Simulation summary

substitutional Pd at a site 4.2 Å below the Ru(0001) surface; rev-vdW-DF2; h_Pd above the clean-surface top atomic plane -4.20 Å; off-site displacement of Pd 0.01 Å; closest palladium–ruthenium contact distance 2.68 Å; partial charge on Pd from Bader analysis -0.28 e; largest host-lattice atomic displacement u_max 0.03 Å